DFT results

monoclinic HfO$_2$, molybdenum incorporated on the hafnium sublattice, most favourable atomic arrangement for each defect charge | DD-r²SCAN (remark: the supercell may bias an open shell's anisotropy; not checked against measurements) | slope of the formation energy with tensile biaxial strain in the (001) plane (charge -1, Fermi level at the valence band top): -32 meV/% | slope of the formation energy with tensile strain under uniaxial stress along [100] (charge -1, Fermi level at the valence band top): -74 meV/%
clean cubic TaN(100) in a distorted geometry, surface Ta atom (bonded to H and 4 N, and to Si of the adsorbate; 0.5 Å below the adsorbate-free surface's top heavy atom; one of 2 alike) beside reacted trisilylamine (split into SiH2 (on N and Ta), 3 × H (on Ta) and H4NSi2 (on N and Ta)), adsorbed at an areal density of 0.65/nm² | r²SCAN+rVV10 (remark: the thin slab distorts; the surface is metastable, as it has a lower form; other products may be lower) | bond length Ta-H: 1.80 Å | shortest bond length Ta-N: 2.18 Å | longest bond length Ta-N: 2.37 Å | bond length Ta-Si (to the adsorbate): 2.61 Å
FSG (SiOF) with 7 at.% F (modeled as Si$_{36}$F$_8$O$_{68}$), reaction Si-F + H2 → Si-H + HF of one molecule with one Si-F bond, one typical 1.59 Å Si–F bond, bonded neighbours: 1 F and 3 O for the target Si, 1 Si for the outgoing F | r²SCAN+rVV10 (remark: this method missed its lab check on reaction energies; the glass is a bond-switching model) | free energy of reaction (each gas at 1 bar, with the by-product removed to the gas, 25 °C): 1.54 eV | free energy of reaction (each gas at 1 bar, with the by-product removed to the gas, 400 °C): 1.46 eV | free energy of reaction (each gas at 1 bar, with the by-product removed to the gas, 900 °C): 1.38 eV
SiClOH* ⟶ SiOH* + Cl* dissociation on the mixed Ru/Si-terminated (110) facet of RuSi (CsCl type) | harmonic transition-state theory on RPBE//rev-vdW-DF2 | log10 of the forward rate constant in s⁻¹ (200 °C): 5.4 | log10 of the forward rate constant in s⁻¹ (300 °C): 6.6 | log10 of the forward rate constant in s⁻¹ (400 °C): 7.5 | log10 of the backward rate constant in s⁻¹ (300 °C, per site at unit coverages): 11.3
amorphous SiO$_2$ surface with an OH density of 4.1 nm⁻², reaction O-H* + O-GaEt2* → (O)2GaEt* + C2H6 (later ligand exchange; following O-H* + GaEt3 → O-GaEt2* + C2H6; the grafted Ga is bonded to one O and one OH of the surface), 1.45 nm² surface cell | r²SCAN+rVV10 (remark: one patch of a glass that a learned potential made) | Bader charge of the reacting O atom at the transition state: -1.48 e | Bader charge of the reacting H atom at the transition state: 0.48 e | Bader charge of the reacting Ga atom at the transition state: 1.58 e | Bader charge of the reacting C atom at the transition state: -0.45 e
aqueous cleavage of the B-N bond of B(OH)2-NHB(NH2)2 (a cluster model of boron nitride) by HF2⁻, plus 3 explicit H2O, etchant conc. 1 M, proceeding associatively | ωB97M-V/C-PCM//B3LYP-D4 (remark: this method missed its lab check) | Gibbs energy of the product complex relative to the separated reactants (25 °C): -8.9 kJ/mol
hydroxyl-terminated α-Al$_2$O$_3$(0001) (15.3 μ-OH/nm²), band of the Mo-O stretch of O bonded to Al and Mo (one mode per cell) at the reacting site before the step O-H* + O-MoF5* → (O)2MoF4* + HF (earlier: MoF6 binds at O-H and loses F as HF), cell area 1.4 nm² | GGA-PBEsol (remark: such values missed their lab check in r2SCAN+rVV10) | harmonic wavenumber: 852 cm-1
ordered Hf$_{0.5}$Zr$_{0.5}$O$_2$ [P2$_1$], gadolinium incorporated on the zirconium sublattice, ordered alloy | HSE | distance from the Gd atom to its nearest neighbour, O (charge +1): 2.16 Å | displacement of the Gd atom from the lattice site (charge +1): 0.12 Å | distance from the Gd atom to its nearest neighbour, O (charge -1): 2.19 Å | displacement of the Gd atom from the lattice site (charge -1): 0.06 Å
hydroxylated m-ZrO$_2$(-111) surface (4.5 bridging OH/nm²), reaction [C4H9S]* + Ru(tmm)(CO)3 → [C4H9S]Ru(tmm)(CO)2* + CO (Ru(tmm)(CO)3 = tricarbonyl(trimethylenemethane)ruthenium) at a full inhibitor layer of butanethiol (bound by BuSH + OH* → C4H9S* + H2O; 3.0 per nm²), 1.33 nm² supercell | r²SCAN+rVV10 (remark: an unconfirmed saddle) | reacting Ru-S distance at the transition state: 3.05 Å | reacting Ru-C distance at the transition state: 2.49 Å
reaction of adsorbed AlH(CH3)2I with adsorbed TiI3 to give adsorbed Ti(CH3)I3 and adsorbed AlH(CH3)I on Al-terminated γ-TiAl(110) | rev-vdW-DF2 (remark: this method puts whole depositions too far uphill; an adsorbate has partly split) | reaction energy (each species adsorbed separately): -0.19 eV
(100) face of silicon in the 2×1 reconstruction, with each dimer passivated by one NH$_2$ and one H and NH$_2$ confined to one side of the row, etch step (*Si)2(*SiH)Si(NH2) + HF(g) + H2O(g) → (*Si)2SiF(NH2) + *SiH2 + H2O(g) (HF breaking the Si-Si dimer bond, with H2O as the proton's relay), 1.18 nm² surface cell | RPBE//r²SCAN+rVV10 (remark: not checked against measurements) | co-adsorption energy of both molecules before reaction (negative if bound): -0.59 eV | reaction energy (from the separated reactants to the separated products): -0.84 eV | reaction energy (from the separated reactants to the adsorbed products, before desorption): -0.92 eV | desorption energy of the gaseous product: 0.08 eV
gas-phase dissociative electron attachment e⁻ + SnMe3Br → SnMe3 + Br⁻ | CCSD(T)//ωB97X-D3(BJ) (remark: not checked against measurements) | thermochemical threshold energy at 0 K: 0.45 eV
the reaction RuCl2(CO)2* → RuCl2(CO)* + CO* on Ru(0001) precovered with 9.8 O per nm², 1.02 nm² cell | rev-vdW-DF2 (remark: this method missed its lab check on clean surfaces' barriers; the layer rearranges into a higher form than its reference, and a lower one may exist; the barrier may be too high, as the path starts above the reactants' lowest state) | reverse activation barrier from the separately adsorbed products: 1.22 eV
β-Ga2O3 [C2/m], N on O's site next to a vacancy of Ga, charge +3, at a 4-fold site of Ga and a 3-fold site of O, C1 but nearly Cs symmetry | RPBE at r²SCAN's lattice (remark: the defect's name may not fit its relaxed structure) | mean distance from N to 3 O neighbours (for the defect's N): 1.348 Å
Au adatom on free-standing single-layer hexagonal BN with a four-atom vacancy (one N plus its three nearest neighbours) whose 6 rim atoms are singly H-terminated | rev-vdW-DF2 on r²SCAN+rVV10 geometries (remark: the same calculation in r2SCAN+rVV10 missed its lab check) | binding energy (at its deepest site, against the free atom, positive if bound): 0.50 eV | energy relative to the free atom (at the transition state for passing through): 0.66 eV | energy relative to an adatom on the pristine sheet (at its deepest site): -0.13 eV | energy relative to an adatom on the pristine sheet (at the transition state for passing through): 1.03 eV
gas-phase dissociation BMe2(OAc) → BMe2 + OAc | r²SCAN-D4//ωB97X-D3(BJ) (remark: not checked against measurements) | bond dissociation energy at 0 K: 5.22 eV